crystal, space group, system, functional, remark, result
CuHfSi2, -, "(100)-oriented slab, with a thickness of about 7 Å", LDA, -, density of states within about 0.2 eV of the Fermi energy 0.581 states/eV per atom
Ti2RhC, R-3m, "(11-20) surface, 8.9 Å film", PBEsol, -, electron work function 3.7 eV
Au7Ca, "Fm-3m, #225", "neutral Au_i, supercell size: 32 atoms, chemical potential limit: Ca-rich", MACE-MPA-0 (machine-learned potential), -, formation energy 1.7 eV
Co8Ni3, "C2/m, #12", -, r²SCAN, -, cell volume per atom 11 Å^3/atom
BaCu2Sr3, "C2/m, #12", -, vdW-DF2, doubtful: it includes the strain energy of another functional's geometry, formation energy from the elements -0.2 eV per atom
beta-Nb2C, P-31m, "As substituting for Nb, 1 in 18", r2SCAN+SOC, -, substitution energy E_sub 3.5 eV
hexagonal zirconium monoxide (10-10) surface, -, t_film = 16.7 Å, r²SCAN, -, average nearest-neighbor distance 2.183 Å; film thickness t from the outermost nuclear positions 14.96 Å; shortest interatomic distance 2.143 Å
AuBi4Pd2 (10-11) surface, "R-3m, #166", t_film = 11.8 Å, HSE06, doubtful, density of states within about 0.2 eV of the Fermi energy 0.242 states/eV per atom